Simulation summary

Ga₄AlAs₄Sb (R3m), (11-20) slab, 4.1 Å film | HSE | computed lowest direct band-gap energy E_dir: 2.341 eV
MgZn₄S₄Se (Imm2), (1 0 0) slab, 7.7 Å film | HSEsol | computed lowest direct band-gap energy E_dir: 3.318 eV
KCuO₂, thin (100)-oriented layer, about 9 Å thick, with Na for the outermost K | HSE | computed lowest direct band-gap energy E_dir: 2.754 eV
La₂Se₃ (P2₁/m) | HISS | computed lowest direct band-gap energy E_dir: 1.671 eV [experiment: La2Se3 (I-43d): band gap 2.3 eV]